Simulation summary

Task: estimate the PBEsol result for a SrBaLi2Sb2(11-20) slab in P-3m1 (4.8 Å thin film).
Answer: surface formation energy 0.59 J/m2

Task: estimate the r2SCAN result for an AgLaSrSe3(100) slab in P21/m (15.3 Å thin film).
Answer: EA 3.68 eV

Q: What does r2SCAN give for WV2 in I4/mmm?
A: The lattice parameter along the a axis is 3.049 Å and the unit-cell parameter c is 9.083 Å.

Q: What does r2SCAN+rVV10 give for a neutral O vacancy (site 4 of 4) in HFeO2 in P1 (32-atom cell)?
A: The total spin moment per cell is 0.000 μB and the max. atomic spin moment ms is 3.950 μB.